Calculated properties

| formula | case | theory | remark | ²⁷Al principal hyperfine constant A_ii (smallest in magnitude) [MHz] | principal ²⁷Al hyperfine coupling of second-largest magnitude [MHz] | ²⁷Al principal hyperfine constant A_ii (largest in magnitude) [MHz] |
|---|---|---|---|---|---|---|
| corundum (alumina) | Ir at the Al position (IrAl), charge -2, spin 1, about C3 symmetry, nucleus: Al with 6 O at 1.81 to 2.08 Å, 2.76 Å from the atom with the most spin, mean of 3 alike | hybrid DFT (HSE06) | this charge is never the stable one; the isotropic part lacks core polarization | -0.99 | -3.34 | -3.43 |
| aluminum nitride | Ti-O pair (TiAl–ON), charge -1, spin 3/2, about C1 symmetry, nucleus: Al with 1 O at 1.80 Å and 3 N at 1.86 to 1.88 Å, 3.21 Å from the atom with the most spin | hybrid DFT (HSE06) | the isotropic part lacks core polarization | 7.59 | 7.89 | 9.44 |